According to HSE06, a P-on-Se substitution (site 2 of 2) in Cd3SSe2 in P31m (1 out of 12) has a theoretical largest spacing between adjacent energy levels near the Fermi level of 1.648 eV and a theoretical energy separation between the highest filled and lowest empty states of 0.000 eV. According to r2SCAN+D4+SOC, the (11-20) surface of Mg2STe in R3m (t_film = 6.4 Å) (remark: doubtful: it includes the strain energy of another functional's geometry) has a surface energy γ of 0.5 J/m^2. At the r2SCAN+D3(BJ)-ATM level, Sb substituting for Os in Cs2K2OsO4 in C2/m (1 in 4) shows a theoretical largest spacing between adjacent energy levels near the Fermi level of 1.284 eV and a theoretical energy separation between the highest filled and lowest empty states of 0.096 eV. According to GGA-PBEsol, a Cd-on-In substitution in ScPt6In in P4/mmm (1 out of 4) has a substitutional energy of 0.8 eV. According to PET-OMat-S (machine-learned potential), the (11-20) surface of La4AuAg2Ga in R-3m (7.9 Å film) has a surface energy γ of 0.7 J/m^2. According to CAM-B3LYP, Zr2TiS3Se3 in R3 has a photon energy at which the absorption coefficient reaches 10 μm⁻¹ of 3.978 eV, an optical reflectance for 589 nm light of 22.46 %, an index of refraction n for 589 nm light of 2.802, an extinction coefficient κ (λ = 589 nm) of 0.000, an index of refraction n for 193 nm light of 2.300 and an extinction coefficient κ (λ = 193 nm) of 1.231. Experimentally, bulk LaLuO3 (perovskite, Pnma) has an optical gap of 5.6 eV. At the AM05 level, the (11-20) surface of LaLuO3 in P3m1 (t_film = 5.6 Å) shows a theoretical E_g (direct) of 3.342 eV. At the optB86b-vdW level, the (110) surface of HfZr3Au2 in P4mm (9.2 Å film) (remark: doubtful: it includes the strain energy of another functional's geometry) shows a surface energy γ of 2.0 J/m^2. According to vdW-DF2, SrAg2GaSi in I4mm has a theoretical band gap E_g of 0.0 eV. According to GGA-PBEsol, CsRbCa2H6 in Fm-3m has a ΔH_f of -0.4 eV atom⁻¹. At the GGA-PBEsol level, the (100) surface of LaAg2Al2 in I4/mmm (t_film = 6.7 Å) shows a density of states within about 0.2 eV of the Fermi energy of 0.752 states/eV per atom. At the HSE06 level, Sb substituting for Nb (next to 3 C and 3 N) in Nb2MoCN2 in P3m1 (1 in 8) shows a substitutional energy of 5.6 eV. According to r²SCAN, AuBiOS in Cmme has a mean atomic volume of 18 Å3/atom. At the PET-OMat-S (machine-learned potential) level, PtCoMn4 in P21/m shows a polycrystalline shear modulus in the Voigt-Reuss-Hill approximation of 71.64 GPa, a Hill Young's modulus E_H of 175.6 GPa, a Γ-point frequency of the computational cell's topmost phonon branch of 250.0 1/cm, a Poisson's ratio from the Hill-averaged bulk and shear moduli of 0.226, a polycrystalline longitudinal sound velocity of 4.393 km/s and a shear sound speed (polycrystalline) of 2.615 km/s. According to r²SCAN, a sheet of Mo3S2Se4 in Cm (2 layers) (remark: doubtful) has an electron affinity χ of 3.9 eV. According to r²SCAN, SrRhGa3 in I4mm has a density of states within about 0.4 eV of the Fermi energy of 0.466 states/eV per atom.